Computed values

Task: estimate the WC result for BaTiS₄ [C2/c] ((100)-plane biaxial strain: +2%, cell clamped out of plane).
Answer: average electron effective mass 2.78 m_0

Task: estimate the DD-r²SCANH result for Cs₅CuO₂Te [P4/mmm].
Answer: calculated minimum direct band gap 2.886 eV

Q: What does WC give for Rb2TaBr6 [Fm-3m] (on the lattice of Cs2TaBr6)?
A: The Voigt-Reuss-Hill Poisson ratio ν_VRH is 0.246, the vL (polycrystal) is 1.969 km/s, the S-wave velocity of the polycrystalline material is 1.143 km/s and the Debye temperature from elastic constants is 117.8 K.

Q: What does HSE06+D3(BJ) give for C₁₀H₅ClO₃ [P1̄]?
A: The average electron effective mass is 6.55 m_0.

Q: What does DFT (PBEsol) give for AlNbO4 [P21212] (+0.5% biaxial strain in the (100) plane) (remark: without LO-TO splitting)?
A: The ω_max(Γ) is 816 cm^-1.

Q: What does DFT (PBEsol) give for UFe₃B₂ [P6/mmm] ((0001) plane strained biaxially by +3%)?
A: The average DOS within approximately ±0.2 eV of the Fermi level is 0.868 states/eV per atom, the elastic strain energy is 29.12 meV/atom and the avg. in-plane stress (+ = tension) is 14.15 GPa.

Q: What does HSE06 hybrid DFT give for In₃GaN₃Sb [P3m1] ([0001] axis strained by +1.5%, remaining dimensions unchanged)?
A: The calculated energy gap is 0.00 eV.

Q: What does DFT (PBEsol) give for Ni₂Au₂In₃Sn [Pmm2]?
A: The unit-cell edge length a is 3.405 Å, the b is 4.091 Å, the c lattice constant is 10.43 Å, the D_calc is 11.14 g/cc and the mean nearest-neighbour distance is 2.654 Å.

Task: estimate the r2SCAN meta-GGA result for CsLiAg₄Bi₂ [P3m1].
Answer: calculated energy gap 0.00 eV

Q: What does DFT (PBEsol) give for Ca6AlGaO2 [Fm-3m]?
A: The average DOS within approximately ±0.2 eV of the Fermi level is 0.738 states/eV per atom.

Q: What does r2SCAN meta-GGA give for β-MoB [Cmcm] ((100) plane strained biaxially by +1%)?
A: The average DOS within approximately ±0.2 eV of the Fermi level is 0.436 states/eV per atom, the average Fermi velocity is 5.914 10⁵ m/s, the elastic strain energy is 3.979 meV/atom and the avg. in-plane stress (+ = tension) is 6.120 GPa.

Q: What does DFT (PBEsol) give for L21 NbCo₂Al (at 2 GPa) (remark: doubtful)?
A: The spin polarization ratio near the Fermi energy is 36.43 %.

Q: What does DFT (PBEsol) give for V2MnSn5Si [C2] (+3.6% biaxial strain in the (001) plane, other dimensions held) (remark: doubtful)?
A: The calculated energy gap is 0.00 eV.

Q: What does TPSS give for CdZnGeSe₄ [I4̄] ((001)-plane biaxial strain: -4.5%, cell clamped out of plane)?
A: The calculated energy gap is 1.15 eV.

Task: estimate the PET-OMat-S (machine-learned potential) result for NaScTe₂ [R3̄m].
Answer: shear modulus (VRH average) 18.55 GPa, Young's modulus E in the Hill approximation 46.64 GPa, elastic stiffness constant C11 65.04 GPa, elastic stiffness constant C12 17.75 GPa, elastic stiffness constant C13 19.46 GPa and elastic stiffness constant C33 47.20 GPa

Task: estimate the DFT (PBEsol) result for HfTa3O6 [R-3].
Answer: directional harmonic mean hole mass ⟨1/mh*⟩⁻¹ 2.659 m_0

Q: What does HSE06 hybrid DFT give for Li2HgSiS2Se2 [C2]?
A: The calculated energy gap is 3.14 eV.

Task: estimate the HISS+SOC result for Zn₂HfZrN₄ [P2/m].
Answer: cell volume per atom 11.1 Å3/atom

Task: estimate the optPBE-vdW result for CaCu₂AsSb [P3m1].
Answer: lowest zone-center optical phonon frequency (negative if imaginary) 60.83 cm^-1

Task: estimate the DFT-LDA result for Bi₂STe₂ [P2/m].
Answer: E_f -0.30 eV/atom

Task: estimate the DFT (PBEsol) result for MgRuCuZn [Pmmm] ((001) plane strained biaxially by +2.4%).
Answer: cell volume per atom 13.9 Å3/atom

Q: What does HISS give for Ti₆IrBi [Pm3̄] (at 3 GPa)?
A: The average DOS within approximately ±0.2 eV of the Fermi level is 0.270 states/eV per atom.

Task: estimate the r2SCAN meta-GGA result for Mn₃Ge [P6₃/mmc] (+2.4% [11̄00] uniaxial strain).
Answer: magnetic moment per atom 1.42 Bohr magnetons per atom
As measured, unstrained Mn3Ge (D0_22, I4/mmm) has a saturation moment per atom of 0.23 μB (298 K, composition Mn3.4Ge).

Q: What does DFT (PBEsol) give for MnGaB [Cmmm]?
A: The calculated energy gap is 0.00 eV.